DFT results

Q: What does HSE06 hybrid DFT give for trigonal CrUTiO6 (P312, no. 149)?
A: The computed band gap is 3.38 eV.